| formula | space group | method | result |
|---|---|---|---|
| Ba2MnSi2O7Cl | P4bm | DFT-HSE06 | elastic modulus E at the HSE06 level 138 GPa; elastic shear modulus 54.4 GPa; bulk modulus K at the HSE06 level 98 GPa; polycrystalline Poisson's ratio 0.266 |
| Al2TeO6 | P42/mnm | DFT-HSE06 | elastic modulus E at the HSE06 level 366 GPa; elastic shear modulus μ at the HSE06 level 148 GPa; bulk modulus K at the HSE06 level 229 GPa; specific modulus 68.4 GPa cm³/g |
| monoclinic V3TaAl4B2O16 | P2/m | DFT-HSE06 | elastic modulus E at the HSE06 level 306 GPa; elastic shear modulus μ at the HSE06 level 121 GPa; bulk modulus of elasticity 217 GPa |
| Ti2ON2 | P1 | DFT-HSE06 | elastic modulus E at the HSE06 level 307 GPa; elastic shear modulus μ at the HSE06 level 120 GPa; bulk modulus K at the HSE06 level 238 GPa; characteristic acoustic impedance 42.2 MRayl |
| rhombohedral CoNi3O4 | R-3m | DFT-HSE06 | elastic modulus E at the HSE06 level 255 GPa; elastic shear modulus μ at the HSE06 level 98 GPa |
| rhombohedral V6Al7LaO18 | R-3 | DFT-HSE06 | elastic modulus E at the HSE06 level 275 GPa; elastic shear modulus μ at the HSE06 level 109 GPa; bulk modulus of elasticity 192 GPa |
| triclinic AlMn3NaO8 | P-1 | DFT-HSE06 | elastic modulus E at the HSE06 level 172 GPa; elastic shear modulus μ at the HSE06 level 66 GPa; bulk modulus K at the HSE06 level 141 GPa; specific modulus 39.9 GPa cm³/g |
| RaAc2O4 | Cmcm | DFT-HSE06 | elastic modulus E at the HSE06 level 75 GPa; elastic shear modulus 28 GPa; bulk modulus of elasticity 84 GPa; minimum single-crystal shear modulus G_min 10.4 GPa; amorphous-limit thermal conductivity 0.55 W/m·K |
| tetragonal TiMn2O6 | P4_2/mnm | DFT-HSE06 | elastic modulus E at the HSE06 level 342 GPa; elastic shear modulus μ at the HSE06 level 134 GPa; bulk modulus K at the HSE06 level 253 GPa; specific modulus 69.4 GPa cm³/g |
| BeMnAl2O6 | I41/amd | DFT-HSE06 | elastic modulus E at the HSE06 level 311 GPa; elastic shear modulus μ at the HSE06 level 128 GPa; bulk modulus K at the HSE06 level 182 GPa; specific modulus 77.8 GPa cm³/g |
| tetragonal TaAlSiO6 | I4_1md | DFT-HSE06 | elastic modulus E at the HSE06 level 391 GPa; elastic shear modulus μ at the HSE06 level 156 GPa; bulk modulus of elasticity 263 GPa |
| orthorhombic Ta2ZrO6 | Pbcn | DFT-HSE06 | elastic modulus E at the HSE06 level 262 GPa; elastic shear modulus μ at the HSE06 level 101 GPa; bulk modulus of elasticity 218 GPa |
| tetragonal BeP2N4 | I-42d | DFT-HSE06 | elastic modulus E at the HSE06 level 454 GPa; elastic shear modulus 186.9 GPa; bulk modulus of elasticity 266 GPa |
| tetragonal Be3BO4 | P-42m | DFT-HSE06 | elastic modulus E at the HSE06 level 205 GPa; elastic shear modulus μ at the HSE06 level 79 GPa; bulk modulus K at the HSE06 level 165 GPa; specific modulus 77.2 GPa cm³/g |
| GdNiO2 | C2/m | DFT-HSE06 | elastic modulus E at the HSE06 level 69 GPa; elastic shear modulus μ at the HSE06 level 25 GPa; bulk modulus of elasticity 119 GPa |
| monoclinic Be3(BO3)(CO3)(OH) | P2_1 | DFT-HSE06 | elastic modulus E at the HSE06 level 115 GPa; elastic shear modulus μ at the HSE06 level 46 GPa; bulk modulus K at the HSE06 level 71 GPa; specific modulus 53.0 GPa cm³/g |